Q: What does DFT-r2SCAN give for the neutral V(W) defect (next to 6 Nb and 2 W) in Nb-W compound Nb3W5 [#229] (32-atom cell, Nb-rich)?
A: The formation enthalpy is 3.45 eV.

Q: What does DFT (LDA) give for the neutral V(Bi) defect in Ca5Bi3O12 (calcium bismuth oxide) [#189] (40-atom cell, from the pure elements) (remark: doubtful: it includes the strain energy of another functional's geometry)?
A: The formation enthalpy is 7.54 eV.

Q: What does DFT-HSE06 give for the Nb-Au compound NbAu2 [#191]?
A: The DOS near EF (about ±0.4 eV) is 0.238 states/eV per atom.

Task: estimate the DFT-r2SCAN result for Ti2Pt2InSb (titanium platinum indium antimonide) [#122].
Answer: cell volume per atom 19.8 Å³/atom

Q: What does DFT-r2SCAN give for the neutral V(Pd) defect in Y-Pd-Ga compound Y2PdGa [#225] (32-atom cell)?
A: The DOS near EF (about ±0.4 eV) is 0.579 states/eV per atom.

Task: estimate the mBEEF result for an ultrathin sheet of NbSn2S6 (niobium tin sulfide) [#162] (3 layers).
Answer: DOS near EF (about ±0.2 eV) 0.213 states/eV per atom

Task: estimate the PET-OMAD-S (machine-learned potential) result for In6NP4As [#146].
Answer: compression modulus 68 GPa

Q: What does MS2 give for an ultrathin sheet of zirconium disulfide (ZrS2) [#166] (2 layers)?
A: The conduction band minimum below the vacuum level is 5.33 eV.

Q: What does DFT-HSE06 give for the Pt-Cd-Ag compound PtCd3Ag [#8]?
A: The calculated band gap is 0.00 eV.

Q: What does DFT-HSE06 give for the (001) surface of CsF2 [I4/mmm] (17.8 Å film)?
A: The electron work function is 7.36 eV.

Task: estimate the DFT-PBEsol result for the (010) face of Zr2FeSi2 (zirconium iron silicide) [#12] (5.8 Å film).
Answer: electron work function 4.14 eV

Q: What does DFT-PBEsol give for a thin (001)-oriented layer of Ni8Ga2Sb (nickel gallium antimonide) (about 11 Å thick (on the ordered crystal's own axes), with Ru for the outermost Ni)?
A: The electron work function is 4.52 eV.